The neutral V_C defect in ordered Ta0.5Nb0.5C (space group R-3m, no. 166) was studied in r²SCAN with the RPA's correction, where its formation energy of a neutral vacancy of the highest-electronegativity element, including the random phase approximation correction equals 0.56 eV.